compound  space group  system  theory  D(E) averaged from about 0.4 eV below to about 0.4 eV above E_F [states/eV per atom]
W2TiMoTe8  P3m1  neutral W vacancy (site 2 of 2), 36-atom cell  r²SCAN+rVV10  0.481
VTi2N3  P21/m  -  optB88-vdW  0.512